crystal  case  method  remark  result
fluorinated monoclinic HfO2(-111), with 18.3 F per nm²  surface Hf atom (bonded to 3 O, 4 F and H; 2.2 Å below the adsorbate-free surface's top heavy atom) beside intact adsorbed SiH3(NiPr2), coverage 0.76 per nm²  r2SCAN ΔSCF on r2SCAN+rVV10 geometries  its lab check passed, but had no case like this; the surface is metastable, as it has a lower form; its calibration, in a metal, may not carry over; a bond of the surface opens; less sure, as electrons probably drifted into a level that the hole pulls down; less sure for a transition metal in a compound  EB(Hf 4f7/2) (adsorbate-free surface E_vac = 0, calibrated to one experimental line) 24.33 eV
H–Ge(100)(2×1) with one Ge–H bond per dimer atom  band of the bend of GeH bonded to three Ge (2 modes per cell) at the reacting site after the step Ge-H* + HfCl4 → Ge-HfCl3* + HCl, cell area 1.3 nm²  r2SCAN+rVV10  not checked against measurements; the product may have lower forms  IIR per cell (E ⊥ surface) 0.8 km/mol
NbBr4–Br bond-breaking step NbBr5* → NbBr4* + Br* on Si-terminated NbSi2(10-12) with 6.5 CH3 nm⁻² preadsorbed  surface cell area 1.53 nm²  r2SCAN+rVV10//rev-vdW-DF2  the same calculation in rev-vdW-DF2 missed its lab check on clean surfaces' barriers; the barrier may be far too high, as the path may not begin at the reactant's lowest pose; the surface itself rearranges; the layer rearranges into a higher form than its reference, and a lower one may exist; may include a further rebuilding of the surface; only an estimate, as no saddle converged; it binds differently on the clean surface  coverage-induced shift of the transition-state energy from its clean-surface value, both relative to the gas phase 2.57 eV
Si  Na-C pair (Na_{i}–C_{Si}), N↑ − N↓ equivalent to 1 μB at q = 0 and 0 μB at q = -1  HISS  one charge is never the lowest (negative U); the pair isn't bound at some charges; such values missed their lab check  vertical emission energy for radiative electron capture at charge state 0 0.17 eV; vertical electron photoionization energy of the defect in charge state -1 0.61 eV; vertical transition energy for radiative hole capture, initial charge state -1 0.81 eV; vertical photoionization energy for hole emission from charge state 0 1.25 eV
Al2SiO5 on (0001) GaN  N atom (bonded to 1 Si at 1.89 Å and 3 Ga at 1.97 to 1.98 Å; bonded to the added Si; 1.6 Å into the GaN from the interface at the Ga face (0001) of GaN) at a Ga dangling bond (backed by three N) with Si in place of the Ga (charge 0; 0.7 Å into the GaN from the interface at the Ga face (0001) of GaN) in a stack  PBEsol ΔSCF on HSE06 geometries  atoms' shifts narrowly missed their lab check; one small model of the interface  N 1s BE shift vs. the same atom without the defect 0.16 eV; contribution of initial-state effects to the nitrogen 1s XPS shift compared with the same atom without the defect 0.27 eV; screening part of the defect-induced N 1s core-level shift (same atom, with vs. without the defect) -0.11 eV
elementary step SiI3OCH(CH3)2* → CH3CH(CH3)O* + SiI3* on Ti5Si3(0001) with mixed Si/Ti termination  -  harmonic transition-state theory on RPBE//rev-vdW-DF2  the program warned about an electronic state; an adsorbate has partly split; it probably has a faster way to split; further bonds break past the saddle  log10(kf/s⁻¹) at 200 °C 7.8; log10(kf/s⁻¹) at 300 °C 8.7; log10(kf/s⁻¹) at 400 °C 9.4
4H-SiC  vacancy-As pair (V_{Si}–As_{Si}), on two quasi-cubic Si lattice sites, total spin moment 2 μB in the -1 charge state and 1 μB in the -2 charge state  DFT (r2SCAN)  the spin is unsure; such barriers missed their lab check, and real ones can be far lower  Marcus electron-capture barrier, q = -1 0.12 eV; Marcus barrier for hole capture in charge state -2 2.45 eV
H2 adsorbed on Ru/Si-terminated CsCl-type RuSi(110) precovered with 8.2 Cl per nm²  surface cell area 0.97 nm²  r2SCAN+rVV10//rev-vdW-DF2  the same calculation in rev-vdW-DF2 missed its lab check on clean surfaces; the layer rearranges into a higher form than its reference, and a lower one may exist; the layer has a lower arrangement that the search missed; the search may have missed a lower arrangement of the layer  Ead (negative = bound) -0.16 eV; coverage-induced change in adsorption energy from the clean surface (positive if weaker) 0.32 eV